DFT results

La₂Ag₂Zn (C2/m) by r2SCAN -> ρ × λ (worst axis) 27.4 ×10⁻¹⁶ Ω m², spin polarization of the current -4 %
Hf₂TiZnN (P4/mmm) by r2SCAN -> 5d orbital population per Hf atom (occupied states) 3.1, occupied Hf 5d band center relative to the Fermi level -2.46 eV, 3d orbital population per Ti atom (occupied states) 2.8, occupied Ti 3d band center relative to the Fermi level -1.97 eV, 3d orbital population per Zn atom (occupied states) 9.9, occupied Zn 3d band center relative to the Fermi level -7.26 eV
K₂NaBiBr₆ (P2₁/c) by r2SCAN+rVV10 -> calculated minimum vertical gap between the valence and conduction bands 3.88 eV, calculated band gap with SOC 2.84 eV
Ag₂CoBr₄ (I-42m) by r2SCAN+U+rVV10 -> EFG tensor eigenvalue Vzz for Br -14.8 ×10²¹ V/m², EFG asymmetry parameter η at the Br site 0.23, absolute value of the nuclear quadrupole coupling constant of bromine 110 MHz, highest-frequency Br NQR line 55.6 MHz
C₁₃H₁₀N₂O₃ (P-1) by HSE06 -> calculated energy gap 2.76 eV
LaRhH₄ (Immm) by r2SCAN -> NN Rh–H separation 1.66 Å, NN La–H separation 2.59 Å
Rb₂Ni₃Se₄ (Fmmm) by r2SCAN+rVV10 -> hull distance 0.0 meV/atom, cohesive energy (E_coh) 3.77 eV atom⁻¹, ρ_calc 5.10 g/cm^3
MgCdInCl₅ (C2/c) by r2SCAN+rVV10 -> mean atomic volume 26.5 Å³/atom
Ni₂Pt₃Zn (P4/mmm) by r2SCAN + spin-orbit coupling -> anisotropy constant K -5.52 MJ/m³, MAE -1.4 meV per magnetic atom, spin magnetization 0.38 T
AgInP₂Se₆ (P-31c) by r2SCAN + spin-orbit coupling -> valence-band spin-splitting energy 0.00 meV, VB spin-splitting coefficient α 0.00 eV Å, CB spin splitting 0.00 meV, CB spin-splitting coefficient α 0.00 eV Å
CuGa2Se4 (I-42m) by r2SCAN -> λ at the reflectance dip 680 nm, reflectivity at the dip wavelength 12 %
BaAu₁₁In (C2/m) by r2SCAN -> Fermi-level density of states g(EF) in the presence of SOC 0.29 per eV per atom